Simulation summary

| Formula | Space group | Theory | Energy per atom referenced to the C2/m-ordered phase with 56% unlike pairs [meV per atom] |
|---|---|---|---|
| BiSbTe3 | Cm | PBE+D3(BJ) | 1.329 |